Simulation summary

r2SCAN meta-GGA predicts that HfTaV2Ge2 (P4mm) has a R at λ = 450 nm of 52 %, a R at λ = 550 nm of 54 %, a R at λ = 633 nm of 54 % and a R at λ = 650 nm of 54 %.
r2SCAN meta-GGA gives HfRh6As4 (P-6m2) a R at λ = 450 nm of 48 %, a R at λ = 550 nm of 49 %, a R at λ = 633 nm of 49 % and a R at λ = 650 nm of 48 %.
r2SCAN meta-GGA gives PaRuAsH (P4/nmm) a R at λ = 450 nm of 53 %, a R at λ = 550 nm of 47 %, a R at λ = 633 nm of 47 % and a R at λ = 650 nm of 48 %.
r2SCAN meta-GGA gives Ti6FeSb2 (P-62m) a R at λ = 450 nm of 49 %, a R at λ = 550 nm of 50 %, a R at λ = 633 nm of 53 % and a R at λ = 650 nm of 54 %.